Calculated properties

SevenNet-0 (machine-learned potential) run on MgPdO₂ (Pmna, #53) finished: bulk modulus B_0 = 120 GPa
DFT (PBEsol) run on Ca2FeH6 (Fm-3m), on the lattice of Ca2OsH6 finished: bulk modulus B_0 = 43 GPa